First-principles data

Within ωB97M-V//ωB97X-D3(BJ), gaseous W(CO)4(N2)⁻ (anion of: tetracarbonyl(dinitrogen)tungsten) is found to have a spin degeneracy of the electronic ground state of 2.

gaseous RhF4 (name: rhodium tetrafluoride) was studied in ωB97M-V//ωB97X-D3(BJ), where its spin degeneracy of the electronic ground state equals 4.

Within ωB97M-V//ωB97X-D3(BJ), gaseous IrF(NH2) (name: amidofluoroiridium) (remark: a ground state's spin is unsure) is found to have a spin degeneracy of the electronic ground state of 2.

Within ωB97M-V//ωB97X-D3(BJ), gaseous WOF2 (name: difluorooxotungsten) is found to have a spin degeneracy of the electronic ground state of 1.

Within ωB97M-V//ωB97X-D3(BJ), gaseous BMe(OtBu)⁻ (anion of: (tert-butoxo)(methyl)boron) is found to have a spin degeneracy of the electronic ground state of 1.

Within ωB97M-V//ωB97X-D3(BJ), gaseous Ta(O)Me (name: methyloxotantalum) (remark: spin-contaminated) is found to have a spin degeneracy of the electronic ground state of 1.

Within ωB97M-V//ωB97X-D3(BJ), gaseous FeF(CO)4⁺ (cation of: tetracarbonylfluoroiron) (remark: a ground state's spin is unsure) is found to have a spin degeneracy of the electronic ground state of 5.

Within ωB97M-V//ωB97X-D3(BJ), gaseous FeCp2⁺ (cation of: bis(cyclopentadienyl)iron) is found to have a spin degeneracy of the electronic ground state of 2.

gaseous MoF4(NH2)⁻ (anion of: amidotetrafluoromolybdenum) was studied in ωB97M-V//ωB97X-D3(BJ), where its spin degeneracy of the electronic ground state equals 3.

Within ωB97M-V//ωB97X-D3(BJ), gaseous AlMeBr⁻ (anion of: bromo(methyl)aluminium) is found to have a spin degeneracy of the electronic ground state of 1.

Within ωB97M-V//ωB97X-D3(BJ), gaseous Al(SiH3)2⁻ (anion of: bis(silyl)aluminium) is found to have a spin degeneracy of the electronic ground state of 1.

gaseous MoCl2(NMe2)⁺ (cation of: dichloro(dimethylamido)molybdenum) was studied in ωB97M-V//ωB97X-D3(BJ), where its spin degeneracy of the electronic ground state equals 3.

gaseous Ta(NEt2)⁺ (rearranged, cation of: (diethylamido)tantalum) was studied in ωB97M-V//ωB97X-D3(BJ) (remark: a ground state's spin is unsure), where its spin degeneracy of the electronic ground state equals 4.

Within ωB97M-V//ωB97X-D3(BJ), gaseous IrBr(CO)2 (name: bromodicarbonyliridium) is found to have a spin degeneracy of the electronic ground state of 1.

gaseous RuBr(CO)4⁻ (anion of: bromotetracarbonylruthenium) was studied in ωB97M-V//ωB97X-D3(BJ), where its spin degeneracy of the electronic ground state equals 1.

gaseous TaCl3(OH)⁻ (anion of: trichloro(hydroxo)tantalum) was studied in ωB97M-V//ωB97X-D3(BJ) (remark: spin-contaminated), where its spin degeneracy of the electronic ground state equals 1.